Calculations on an S atom (in CH3O3S; bonded to 3 O and C; accepting an H bond from O) of reacted MeSO3H (split into CH3O3S (on Cu) and H (on O)) on bare Cu2O(111) (coverage 0.81 per nm²) with r2SCAN on r2SCAN+rVV10 geometries (remark: another termination may be more stable; the surface is metastable, as it has a lower form; includes a rearrangement of the slab; other products may be lower) yield a Bader effective charge of sulfur in the ground state of 3.20 e.

Calculations on a Mn monomer on Mo(211) with r2SCAN+rVV10 (remark: this method missed its lab check on metal adatoms; the slab's magnetism may be an artefact) yield an adatom adsorption energy, E_ads = E(slab+atom) − E(slab) − E(atom) of -3.721 eV.

With RPBE on r2SCAN geometries, we obtain for one impact of a neutral 25 eV H atom on monolayer of WSe2 (incident along the normal, aimed at a point 0.1 Å from the highest W atom, on a line that passes 1.84 Å from Se at the top and 1.87 Å from Se at the top, slab at 0 K, at the moment of the greatest force on the projectile) (remark: not checked against measurements; one trajectory, not a mean) an E_pot relative to the resting slab plus the isolated projectile of 25.13 eV.

Calculations on vacancy-mediated manganese diffusion in RuTi in Pm-3m (on Ti's site, paired with a vacancy of Ti) with optB86b-vdW on r2SCAN geometries (remark: the same calculation in r2SCAN missed its lab check; may not be converged with the cell's size; an upper bound; a lower path may be missing) yield a diffusion activation energy at constant vacancy concentration of 2.81 eV.

Calculations on the gallium–yttrium complex (GaHf–YHf) in HZO in Pc (polar orthorhombic phase, Hf and Zr in alternate (001) planes, charge -1, spin 1/2, about C1 symmetry, nucleus: O with 1 Ga at 1.95 Å, 1 Zr at 2.27 Å and 1 Y at 2.52 Å, with the most spin) with r2SCAN on HSE06 geometries (remark: a lower, rearranged state exists) yield a ¹⁷O nuclear quadrupole coupling e²Qq/h of -9.40 MHz and a Voronoi spin population of the atom of 0.619 electrons.

With ωB97X-D3(BJ), we obtain for gaseous Zr(OC6H5)(N(CH3)2)3 a net dipole moment of 1.96 D.

Calculations on an O atom (bonded to C and Al, and to Ti of the surface) of intact adsorbed AlMe2(OiPr) on bare anatase TiO2(101) (coverage 0.86 per nm²) with PBEsol ΔSCF on r2SCAN+rVV10 geometries (remark: its lab check passed, but had no case like this) yield an O 1s binding energy (referenced to the vacuum level of the adsorbate-free surface, calibrated to one measured line) of 536.86 eV and a binding energy offset of the oxygen 1s photoemission peak from the substrate's own peak of 1.19 eV.

With HSE06 on r2SCAN geometries, we obtain for an In atom (bonded to 4 O; 2.97 Å from the defect) at an O vacancy (charge +2; the missing O was bonded to 2 In and 1 Ga; nearest metals Ga at 2.0 Å, In at 2.5 Å, In at 3.0 Å, In at 3.2 Å and Ga at 3.4 Å) in amorphous In-Ga oxide (In:Ga = 3:1) (remark: such values missed their lab check, which had only other elements; a learned potential made the glass; includes a lasting rearrangement of the glass) a quadrupole coupling constant C_Q of ¹¹⁵In of -259 MHz.

With r2SCAN on r2SCAN+rVV10 geometries, we obtain for the reaction P=O + HCl → P(Cl)-OH of one molecule with one P=O bond in PSG with a 1:8 P:Si atomic ratio (modeled as Si32P4O74) (mean over 3 typical bonds) (remark: barely checked against measurements; the glass is a bond-switching model; probably about 0.2 eV too low, to judge by coupled cluster on molecules; many such bonds gave no path) an energy of the activated complex relative to the free gas and the bare glass of 1.51 eV and a reaction barrier measured from the molecule's most stable state beside the bond of 1.49 eV.

With HSE06 on r2SCAN geometries, we obtain for B substituting for Si at the Si core of an intrinsic (vacancy-type) Frank partial in silicon carbide in P63mc (4H polytype, Burgers vector 1/4[0001], line along ⟨11-20⟩, fault plane (0001), lowest core structure found, one defect per 12.3 Å of line) (remark: the same calculation in r2SCAN missed its lab check in Si) a binding energy to the dislocation (positive = attractive) at a Fermi level 0.59 eV above the VBM of 3.26 eV and a binding energy to the dislocation (positive = attractive) at a Fermi level 2.27 eV above the VBM of 1.00 eV.

Calculations on the aqueous equilibrium [CrO2(OH)2] + C4H6O6 ⇌ [CrO2(C4H5O6)(OH)] + H2O (ligand, in any protonation state: L-tartrate) with PBE0-D3(BJ)/SMD//B3LYP-D4 with no outer waters (remark: not checked against measurements, and ωB97M-V/SMD's mean absolute error on binding constants is 9.3 log units) yield a logarithm of the equilibrium constant (log_10 K) at 25 °C of -1.6.

Calculations on CO2 on the bare (111) surface of bixbyite Y2O3 (coverage 0.52 per nm², intact) with RPBE-D3//r2SCAN+rVV10 yield an energy of adsorption, negative when adsorption is favorable of -1.06 eV.